Calculated properties

| compound | space group | system | functional | remark | result |
|---|---|---|---|---|---|
| InAu2SbBi2 | R3m | (11-20) surface, 4.7 Å film | PBEsol | - | IP 4.08 eV |
| Ru₂Al₃ | I4/mmm | Co_Al center (next to 6 Al and 8 Ru), 1 in 15 | HSE06 | - | D(E) averaged from about 0.4 eV below to about 0.4 eV above EF 0.215 states/eV per atom; near-EF spin polarization -1.93 %; net spin magnetization integrated over the cell 2.256 Bohr magnetons; largest on-site spin moment 2.407 Bohr magnetons |
| Y₂ScN₃ | Cmc2₁ | Cd_Sc center, 25% Cd | PBEsol | doubtful | net spin magnetization integrated over the cell 0.388 Bohr magnetons; largest on-site spin moment 0.062 Bohr magnetons |
| Be2Hf | P6/mmm | As substituting for Be, 1 in 24 | r²SCAN | - | D(E) averaged from about 0.4 eV below to about 0.4 eV above EF 0.457 states/eV per atom |
| NbAs₂ | C2/m | Fe_As center (8-fold site), 1 in 24 | r2SCAN+rVV10 | - | calculated electronic gap between occupied and empty levels 0.000 eV |
| Ba2ZrSnO6 | Fm-3m | Bi substituting for Sn, 1 in 4 | HSE06 | - | calculated electronic gap between occupied and empty levels 0.000 eV |
| Ru₃RhPt₂ | P3m1 | neutral Pt_Ru center (next to 3 Rh and 9 Ru), 54-atom cell | r²SCAN | - | average displacement of first-nearest-neighbor atoms away from the defect site 0.031 angstrom; maximum change in position of a host atom 0.038 angstrom |
| TlCuF₃ | I4/mcm | neutral V_Tl center, 30-atom cell, from the pure elements | PBEsol | - | formation energy E_f 2.34 eV |
| ZrTiTe₄ | P2/m | Sn_Ti center, 1 in 4 | HSE06+D3(BJ) | - | substitution energy 2.58 eV |
| rock-salt ZnO | - | Na_Zn center, 1 in 27 | r²SCAN | doubtful | net spin magnetization integrated over the cell 0.998 Bohr magnetons |
| (100)-oriented Ni₇Al surface | I4/mmm | 7.0 Å film | EAM (force field) | - | surface energy γ 2.05 J m-2 |
| Y2CI2 | R-3m | sheet, 1 layer | LDA | - | electron effective mass 0.28 m_0 |
| (001)-oriented Ta₄In surface | I4/m | 5.2 Å film | HSE06 | doubtful: it includes the strain energy of another functional's geometry | surface energy γ 2.61 J m-2 |
| Sr₂IrNiO₆ | I4/m | - | r²SCAN | - | calculated width of the largest electronic gap close to EF 0.418 eV |
| (110)-oriented ScAuCuGa surface | F4̄3m | 11.2 Å film | HSE06 | - | calculated bandgap energy 0.00 eV |
| Ta₂TiPt₂Se₁₀ | Cm | 2D sheet, 2 layers | r2SCAN+D3(BJ) | - | D(E) averaged from about 0.2 eV below to about 0.2 eV above EF 0.266 states/eV per atom |
| 1T-TaS₂ | - | I_S center, 12.5% I | rVV10 | - | D(E) averaged from about 0.4 eV below to about 0.4 eV above EF 0.538 states/eV per atom |
| Sn₂Ge₃ | I4₁ | neutral Ge_Sn center, 30-atom cell | vdW-DF3-opt1 | - | D(E) averaged from about 0.4 eV below to about 0.4 eV above EF 0.073 states/eV per atom |
| Ag₅Au₃CuSn₂ | Cm | - | SG4 | doubtful: it includes the strain energy of another functional's geometry | ΔH_mix relative to Au₈CuSn₂ (C2/m) and Ag₈CuSn₂ (C2/m) 26.24 meV/atom |
| Ta8Ag | I4/mmm | (100) surface, 9.6 Å film | r²SCAN | - | surface energy γ 3.24 J m-2 |
| L12 Fe₃Pt | Pm3̄m | Si_Pt center, 1 in 8 | PET-OMat-S (machine-learned potential) | - | substitution energy -0.38 eV |
| SrPtAuAl₅ | Imm2 | - | r2SCAN+D3(BJ)-ATM | - | formation energy per atom -0.69 eV/atom |
| ScAuGa | P-6m2 | Hg substituting for Ga, 1 in 12 | AM05 | - | D(E) averaged from about 0.4 eV below to about 0.4 eV above EF 0.521 states/eV per atom |
| (112̄0)-oriented Ti₂CuAl₄ surface | R3m | 7.0 Å film | WC | doubtful: it includes the strain energy of another functional's geometry | surface energy γ 1.55 J m-2 |
| SrCaSn | F-43m | - | PBEsol | - | incompressibility 30 GPa |
| (100)-oriented LaRhAgGa₂ surface | P4/nmm | 4.3 Å film | HSE06 | - | D(E) averaged from about 0.2 eV below to about 0.2 eV above EF 0.370 states/eV per atom |
| Ba₂YMoO₆ | Fm3̄m | - | PBEsol+DMFT | - | largest paramagnetic-state d-shell local moment at long times 0.698 Bohr magnetons; largest instantaneous d-shell magnetic moment 1.635 Bohr magnetons |
| Pt₆PdSn | P4/mmm | - | OFR2 | - | D(E) averaged from about 0.4 eV below to about 0.4 eV above EF 1.001 states/eV per atom |
| Ca₂Au₆Sb | P3̄m1 | - | PBEsol | - | C33 123.3 GPa; C44 31.01 GPa; ν_VRH 0.420; longitudinal wave velocity of the polycrystalline aggregate 3.061 km s⁻¹; transverse wave speed cT in a polycrystalline solid 1.134 km s⁻¹; Debye temperature (elastic) 138.5 K |
| Pd₂NiTe₆ | P3̄1m | - | PBEsol | doubtful: two programs disagree under PBEsol | formation energy per atom -0.29 eV/atom |
| Pd₃Sn₂S₂ | I2₁3 | neutral V_Sn center, 28-atom cell | PBEsol+DMFT | - | largest paramagnetic-state d-shell local moment at long times 0.026 Bohr magnetons; largest instantaneous d-shell magnetic moment 0.780 Bohr magnetons |
| Ta₈Zn | - | thin (110)-oriented layer, about 14 Å thick, with Nb for the outermost Ta | HSE06 | - | D(E) averaged from about 0.2 eV below to about 0.2 eV above EF 0.726 states/eV per atom |